## AlGaSb2 (space group P-4m2)
PBEsol+D3 results
calculated direct band gap: 0.608 eV

## PdNiGeSi (space group Pm)
PBE results
N(E) within ~0.2 eV of EF: 0.258 states/eV per atom